Calculated properties

DFT (r2SCAN) predicts that Au4In3Sb (space group Pmm2, no. 25) has an interband ε2 (3 eV) of 8.0 and an interband ε2 (5 eV) of 3.9.
DFT (r2SCAN) predicts that Sc6Se5 (space group C2/m, no. 12) has an interband ε2 (3 eV) of 3.3 and an interband ε2 (5 eV) of 6.8.
DFT (r2SCAN) predicts that Ti2V3Mo4 (space group P-3m1, no. 164) has an interband ε2 (0.5 eV) of 121, an interband ε2 (0.75 eV) of 73, an interband ε2 (1 eV) of 48, an interband ε2 (1.25 eV) of 32, an interband ε2 (1.5 eV) of 29 and an interband ε2 (2 eV) of 29.
DFT (r2SCAN) predicts that SrAuSi (space group P213, no. 198) has an interband ε2 (0.5 eV) of 40, an interband ε2 (0.75 eV) of 52, an interband ε2 (1 eV) of 28, an interband ε2 (1.25 eV) of 17, an interband ε2 (1.5 eV) of 21 and an interband ε2 (2 eV) of 13.
DFT (r2SCAN) gives AlSnS2 (space group R-3m, no. 166) an interband ε2 (3 eV) of 4.5 and an interband ε2 (5 eV) of 8.9.
DFT (r2SCAN) predicts that La2PdPt3Ga4 (space group P-4m2, no. 115) has an interband ε2 (3 eV) of 7.8 and an interband ε2 (5 eV) of 7.1.
DFT (r2SCAN) predicts that NbFe2Ir (space group P4/mmm) has an interband ε2 (3 eV) of 22 and an interband ε2 (5 eV) of 9.6.
DFT (r2SCAN) predicts that Pd3Te2 (space group Ibam) has an interband ε2 (0.5 eV) of 70, an interband ε2 (0.75 eV) of 51, an interband ε2 (1 eV) of 36, an interband ε2 (1.25 eV) of 25, an interband ε2 (1.5 eV) of 21 and an interband ε2 (2 eV) of 13.
r2SCAN+rVV10 gives Sr2RhIrSi2 (space group P-4m2, no. 115) an interband ε2 (3 eV) of 6.0 and an interband ε2 (5 eV) of 4.1.
DFT (r2SCAN) gives Zr5Ga2Sb (space group I4/mcm, no. 140) an interband ε2 (3 eV) of 12 and an interband ε2 (5 eV) of 9.4.
DFT (r2SCAN) predicts that Ti4AuSnN2 (space group P-6m2, no. 187) has an interband ε2 (0.5 eV) of 78, an interband ε2 (0.75 eV) of 54, an interband ε2 (1 eV) of 52, an interband ε2 (1.25 eV) of 36, an interband ε2 (1.5 eV) of 24 and an interband ε2 (2 eV) of 23.
DFT (r2SCAN) gives Ir4AgB3 (space group Pmmm, no. 47) an interband ε2 (3 eV) of 15 and an interband ε2 (5 eV) of 9.4.
DFT (r2SCAN) predicts that CaScPd2Al4 (space group Amm2, no. 38) has an interband ε2 (3 eV) of 11 and an interband ε2 (5 eV) of 6.9.
DFT (r2SCAN) gives Zr2FeCo (space group Fm-3m, no. 225) an interband ε2 (0.5 eV) of 29, an interband ε2 (0.75 eV) of 16, an interband ε2 (1 eV) of 14, an interband ε2 (1.25 eV) of 15, an interband ε2 (1.5 eV) of 16 and an interband ε2 (2 eV) of 24.
DFT (r2SCAN) predicts that Ca2Pd2Pt (space group Immm, no. 71) has an interband ε2 (0.5 eV) of 56, an interband ε2 (0.75 eV) of 38, an interband ε2 (1 eV) of 24, an interband ε2 (1.25 eV) of 23, an interband ε2 (1.5 eV) of 15 and an interband ε2 (2 eV) of 11.
DFT (r2SCAN) predicts that AgSe3 (space group I4/mmm, no. 139) has an interband ε2 (0.5 eV) of 131, an interband ε2 (0.75 eV) of 27, an interband ε2 (1 eV) of 12, an interband ε2 (1.25 eV) of 7.6, an interband ε2 (1.5 eV) of 25 and an interband ε2 (2 eV) of 28.